Computed values

CdAg3 in P63/mmc | r²SCAN | V/N 18.0 Å³ per atom
BiOF in R-3m, at a pressure of 6 GPa | LDA | computed smallest direct gap 3.063 eV [measured: BiOF (P4/nmm) at ambient pressure: band gap = 3.4 eV]